First-principles data

With r²SCAN, we obtain for BaAl2Si2 (I4/mmm) (remark: metallic, and in good metals electrons carry most of the heat) a κ_el at 300 K from the Wiedemann–Franz relation of 21 W/m·K, a B/G of 2.01, a longitudinal sound velocity of 4.80 km/s, a shear-wave speed c_s of 2.62 km/s, an average elastic wave velocity v_m of 2.92 km/s, a Debye temp. of 306 K and a minimum lattice thermal conductivity of 0.69 W/m·K.

With r²SCAN, we obtain for NiAs-type IrSn (P63/mmc) (remark: metallic, and in good metals electrons carry most of the heat) a κ_el at 300 K from the Wiedemann–Franz relation of 75 W/m·K, a B/G of 2.72, a longitudinal sound velocity of 4.40 km/s, a shear-wave speed c_s of 2.18 km/s, an average elastic wave velocity v_m of 2.45 km/s, a Debye temp. of 271 K and a minimum lattice thermal conductivity of 0.67 W/m·K.

Calculations on ScPt6In (P4/mmm) with r²SCAN (remark: metallic, and in good metals electrons carry most of the heat) yield a κ_el at 300 K from the Wiedemann–Franz relation of 41 W/m·K, a B/G of 2.68, a longitudinal sound velocity of 4.35 km/s, a shear-wave speed c_s of 2.17 km/s, an average elastic wave velocity v_m of 2.44 km/s, a Debye temp. of 288 K and a minimum lattice thermal conductivity of 0.76 W/m·K.

With r²SCAN, we obtain for DyCuIn (P-62m, no. 189) (remark: metallic, and in good metals electrons carry most of the heat) a κ_el at 300 K from the Wiedemann–Franz relation of 27 W/m·K, a B/G of 1.92, a longitudinal sound velocity of 3.98 km/s, a shear-wave speed c_s of 2.21 km/s, an average elastic wave velocity v_m of 2.46 km/s, a Debye temp. of 267 K and a minimum lattice thermal conductivity of 0.62 W/m·K.